{"formula": "LiNbFeSn", "sg": "F-43m, cubic", "xc": "DFT (r2SCAN)", "energy above hull [meV/atom]": 127, "cohesive energy [eV/atom]": 4.09, "density [g/cm³]": 7.95, "formation energy with spin-orbit coupling [eV/atom]": -0.107}
{"formula": "Sc6PdAs2S3", "sg": "C2/m, monoclinic", "xc": "DFT (r2SCAN)", "interband ε2 (0.5 eV)": 50, "interband ε2 (0.75 eV)": 33, "interband ε2 (1 eV)": 24, "interband ε2 (1.25 eV)": 17, "interband ε2 (1.5 eV)": 11, "interband ε2 (2 eV)": 8.4}
{"formula": "Fr3NbF7", "sg": "Cm, monoclinic", "xc": "DFT (r2SCAN)", "mean Bader charge (Fr) [e]": 0.94, "mean Bader charge (Nb) [e]": 2.71, "mean Bader charge (F) [e]": -0.79}
{"formula": "Ru2SbAs3", "sg": "Pm", "xc": "DFT (r2SCAN)", "bulk over shear modulus": 1.41, "longitudinal sound speed [km/s]": 5.90, "transverse sound speed [km/s]": 3.56, "mean sound speed [km/s]": 3.94, "Debye temperature [K]": 447, "minimum lattice thermal conductivity [W/(m K)]": 1.1}
{"formula": "MgMnUO6", "sg": "P42nm, tetragonal", "xc": "hybrid DFT (HSE06)", "calculated band gap [eV]": 2.7}
{"formula": "TlGaSb2O8", "sg": "Cmmm, orthorhombic", "xc": "DFT (r2SCAN)", "electrons per atom (filled shells, Tl 6s)": 0.7, "band centre from the valence band top (filled shells, Tl 6s) [eV]": -5.67, "electrons per atom (filled shells, Tl 6p)": 0.7, "band centre from the valence band top (filled shells, Tl 6p) [eV]": -3.35, "electrons per atom (filled shells, Ga 4s)": 0.5, "band centre from the valence band top (filled shells, Ga 4s) [eV]": -6.04}
{"formula": "CaHfTiIr2", "sg": "I-4m2, tetragonal", "xc": "DFT (r2SCAN)", "unscreened plasma energy of free electrons [eV]": 3.41, "least unscreened plasma energy over polarisations [eV]": 3.12, "lowest plasmon [eV]": 11.03, "sunlight absorbed by an opaque piece [%]": 51, "daylight through a 10 nm film [%]": 31, "width of hyperbolic range [eV]": 0.00}
{"formula": "ScMgPdGa", "sg": "F-43m, cubic", "xc": "DFT (r2SCAN)", "electrons per atom (filled shells, Sc 3d)": 2.0, "band centre from the Fermi level (filled shells, Sc 3d) [eV]": -1.98, "electrons per atom (filled shells, Pd 4d)": 9.4, "band centre from the Fermi level (filled shells, Pd 4d) [eV]": -3.26, "electrons per atom (filled shells, Ga 4s)": 1.4, "band centre from the Fermi level (filled shells, Ga 4s) [eV]": -6.47}